Simulation summary

SCAN+rVV10 gives KRbGa$_{2}$Te$_{4}$ [I422] an electron effective mass of 0.29 m_e.

HSE06 gives MgCdZnTe$_{3}$ [Cm] an electron effective mass of 0.14 m_e.

r²SCAN gives TiSn$_{3}$S$_{6}$Se$_{2}$ [C2/m] an electron effective mass of 0.42 m_e.

PBEsol gives Sr$_{4}$NBiO [I4mm] (remark: doubtful: the gap is so narrow that the bands may be inverted) an electron effective mass of 0.08 m_e.